Computed values

[HSE] ilmenite-type CaO3Sn, Sn-site Si, substituted fraction x = 1/8: energy of substitution = -2.3 eV
[HSE] BCaPt3 (P-6m2), B-site N, substituted fraction x = 1/6: energy of substitution = 5.4 eV
[PET-OMat-S (machine-learned potential)] chalcopyrite CdGeP2 (I-42d), P-site Si, substituted fraction x = 1/16: energy of substitution = 1.1 eV
[r²SCAN] Sb4Sn3 (C2/m), Sn-site Ga (site 1 of 3), substituted fraction x = 1/18: energy of substitution = 0.0 eV
[GGA-PBEsol] Al4C6Hf2Zr (R3m), C-site B (site 2 of 6), substituted fraction x = 1/24: energy of substitution = 2.0 eV
[revTPSS] Ga2SSeTe (Cc), Se-site Br, substituted fraction x = 1/6 (remark: doubtful: it includes the strain energy of another functional's geometry): energy of substitution = 1.3 eV
[MACE-MPA-0 (machine-learned potential)] Ba5P4 (Cmce), La substituting for Ba (14-fold site), 1 in 20: energy of substitution = -0.2 eV
[SOGGA] AgGe2PdSr (I-4m2), Pd-site Zn, substituted fraction x = 1/5 (remark: doubtful: it includes the strain energy of another functional's geometry): energy of substitution = 0.6 eV